DFT results

1. α-GeSe, Mn_i: DD-RSH-CAM (remark: this charge state isn't settled) nearest-neighbour Mn–Se distance, charge state +2 2.53 Å, nearest-neighbour Mn–Se distance, charge state 0 2.49 Å, nearest-neighbour Mn–Se distance, charge state -1 2.50 Å